GGA-PBE run on Li3Mg2 (P-1), neutral lithium on the magnesium site, supercell of 35 atoms, under lithium-rich conditions finished: E_f = -0.1 eV
PET-OMat-S+D3(BJ) (machine-learned potential) run on InGaO3 (R3c), neutral vacant gallium site, 40-atom host supercell, chemical potentials taken from the elemental phases finished: E_f = 8.9 eV